Simulation summary

- amorphous InGaZnO4, O atom (bonded to 2 In and 2 Ga; 3.67 Å from the defect) at an O vacancy holding one H (charge +1; as H on metal; the missing O was bonded to 3 In and 1 Zn; nearest metals Zn at 1.9 Å, In at 2.0 Å, In at 2.4 Å, In at 2.4 Å and Ga at 3.5 Å): r²SCAN (remark: such values missed their lab check; a learned potential made the glass) ¹⁷O QCC (C_Q) -2.02 MHz, asymmetry parameter η of the electric field gradient tensor 0.41